1. fluorite-type praseodymium dihydride (111)/cubic germanium(100) interface, fit 4: r2SCAN+rVV10 with HSE06 band edges (remark: this method failed a lab check: a barrier's change between two metals on one substrate; 4f levels left out) electron injection barrier 0.776 eV, hole injection barrier -0.105 eV
2. tetragonal Sr$_{2}$Nb$_{5}$O$_{9}$(001)/orthorhombic potassium niobate (100) stack: r2SCAN+rVV10 (remark: this method failed a lab check: work of separation) W$_{sep}$ 1.16 J/m2